formula; symmetry; system; functional; result
Li2AgSn2; I41/amd, no. 141; -; DFT-PBEsol; formation energy -0.3 eV per atom
Sn2S3Se; Cm, no. 8; 2D form, 3 ML; PET-MAD-S 1.6+D3(BJ) (machine-learned potential); cleavage energy Ecl 0.3 J/m^2